Calculated properties

The reaction Ru(PhEt)(Et-chd) → Ru(PhEt)* + Et-chd (with further changes of bonds; Ru(PhEt)(Et-chd) = (1-ethyl-1,4-cyclohexadiene)(ethylbenzene)ruthenium) on amorphous SiO$_2$ with 4.1 OH/nm² (1.45 nm² cell, gas at 10 Pa) was studied in transition-state theory on r2SCAN+rVV10 (remark: this method missed its lab check on sticking probabilities; a higher saddle may lie on the way; a lower path may exist; one patch of a glass that a learned potential made; other bonds change too; the adsorbed and transition states count from slightly different forms of the surface; the products lie above the transition state; the slab has a lower form), where its Arrhenius activation energy of the reaction from the adsorbed state at 250 °C equals 1.44 eV, its log10 of the prefactor of the reaction from the adsorbed state in s⁻¹ at 250 °C equals 12.8 and its decadic logarithm of the rate coefficient in s⁻¹ for reaction out of the adsorbed state at 250 °C equals -1.1.
Within transition-state theory on r2SCAN+rVV10, the reaction [C4H10O3P]H* + HfI4 → [C4H10O3P]HfI3* + HI at a full inhibitor layer of butylphosphonic acid (bound by BuPO3H2 → PC4H10O3* + ½ H2; 5.7 per nm²) on pristine Ru(0001) (1.57 nm² cell, gas at 10 Pa) (remark: not checked against measurements; from a constrained structure, not a true saddle; the reference layer relaxed to a lower form; with estimated vibrations) is found to have an Arrhenius activation energy of the reaction from the adsorbed state at 250 °C of 4.05 eV, a log10 of the prefactor of the reaction from the adsorbed state in s⁻¹ at 250 °C of 12.4, a decadic logarithm of the rate coefficient in s⁻¹ for reaction out of the adsorbed state at 250 °C of -26.6 and a log10 of the reactive uptake coefficient at 250 °C of -39.3.
Within transition-state theory on rev-vdW-DF2//r2SCAN+rVV10, the reaction O-H* + Ru(EtCp)2 → O-Ru(EtCp)* + EtCpH (Ru(EtCp)2 = bis(ethylcyclopentadienyl)ruthenium) on amorphous HfO2 with 6.7 OH per nm² (1.19 nm² cell, gas at 10 Pa) (remark: this method missed its lab check on sticking probabilities; crowded by its periodic images; one patch of a glass that a learned potential made) is found to have an Arrhenius activation energy of the reaction from the adsorbed state at 250 °C of 1.93 eV and a decadic logarithm of the rate coefficient in s⁻¹ for reaction out of the adsorbed state at 250 °C of -6.7.
Within transition-state theory on optB88-vdW//r2SCAN+rVV10, the reaction Mo(C6H6)2 → C12H11Mo* + H* (by C-H scission) at a full inhibitor layer of butanethiol (bound by BuSH → C4H9* + S* + ½ H2; 2.7 per nm²) on pristine W(110) (1.48 nm² cell, gas at 10 Pa) (remark: not checked against measurements; from a constrained structure, not a true saddle; the inhibitors move aside, over an unknown barrier; the top may be a constrained point on the way into the layer; the true top may be higher; with estimated vibrations) is found to have an Arrhenius activation energy of the reaction from the adsorbed state at 250 °C of 1.41 eV, a decadic logarithm of the rate coefficient in s⁻¹ for reaction out of the adsorbed state at 250 °C of -1.6 and a log10 of the reverse rate constant in s⁻¹ at 250 °C of 0.0.